Computed values

B2GP-PLYP-D3(BJ)//ωB97X-D3(BJ) predicts that the gas-phase dissociative electron attachment e⁻ + WH2Cl → WHCl + H⁻ (remark: not checked against measurements) has a thermodynamic energy threshold E_thr at 0 K of 2.41 eV.